{"formula": "monoclinic scandium metaphosphate (ScP3O9)", "sg": "Cc", "case": "at 300 K", "xc": "r2SCAN", "four-phonon percentage of the total scattering rate of heat-carrying phonons": 9, "percent of lattice heat conduction due to interband phonon tunneling": 22}
{"formula": "rhombohedral AuZn6Ga12", "sg": "R-3", "case": "197Au Mössbauer spectrum", "xc": "r2SCAN", "QS(Au) [mm/s]": 2.70, "principal component of the electric field gradient at the gold site [×10²¹ V/m²]": 25.5, "η of the EFG at Au": 0.00}